First-principles data

HSE06 hybrid DFT predicts that a neutral iodine vacancy (site 2 of 2) in Sr4GeSeI2 [P2/m] (32-site supercell) (remark: doubtful: a hybrid seldom loses a moment, so this one has probably kept a false state from its start) has a M_tot per cell of 0.000 μB and a max. atomic spin moment m_s of 0.000 μB. PBEsol0 predicts that an arsenic-on-tellurium substitution (next to 4 Hg) in ordered Hg0.5Zn0.5S0.5Te0.5 [P-4m2] (1 in every 8 substituted) (remark: doubtful) has a M_tot per cell of 1 μB. r2SCAN+rVV10 gives a neutral interstitial hydrogen atom in Mg6TiO8 [Fm-3m] (30-site supercell) a M_tot per cell of 1 μB and a max. atomic spin moment m_s of 0.466 μB. DFT-LDA predicts that a molybdenum-on-tantalum substitution in LiTaCoGa [F-43m] (1 in every 8 substituted) (remark: doubtful: the moment doesn't fit the electron count, so bands are partly filled on this k-mesh) has a M_tot per cell of 0.512 μB and a max. atomic spin moment m_s of 0.173 μB. HSE06 hybrid DFT gives a nitrogen-on-carbon substitution in Al2CO [P-4m2] (1 in every 8 substituted) (remark: doubtful) a M_tot per cell of 0.500 μB and a max. atomic spin moment m_s of 0.008 μB. LAK gives a neutral arsenic vacancy (site 3 of 3) in GaAl5PAs5 [R3] (24-site supercell) a M_tot per cell of 1 μB and a max. atomic spin moment m_s of 0.201 μB. DFT (PBEsol) predicts that a zinc-on-cobalt substitution (4-fold site) in YCo2P2 [P4/nmm] (1 in every 16 substituted) (remark: doubtful) has a M_tot per cell of 2.63 μB. SOGGA predicts that Fe substituting for V in TiVO4 [Pmc21] (1 in 4) (remark: doubtful: the moment doesn't fit the electron count, so bands are partly filled on this k-mesh) has a M_tot per cell of 5.803 μB and a max. atomic spin moment m_s of 3.617 μB.